According to r2SCAN ΔSCF on r2SCAN+rVV10 geometries, a surface Ru atom (bonded to 6 Al and 4 Ru, and to C of the adsorbate; 0.1 Å above the adsorbate-free surface's top heavy atom; one of 2 alike) beside intact adsorbed CH3 on clean (110) surface of RuAl (coverage 1.00 per nm²) (remark: its lab check passed, but had no case like this) has a Ru 3d5/2 binding energy shift relative to the substrate peak of 0.09 eV, an initial-state contribution to the Ru 3d5/2 core-level shift relative to the substrate peak of 0.21 eV and a core-hole screening contribution to the Ru 3d5/2 BE shift relative to the substrate signal of -0.12 eV.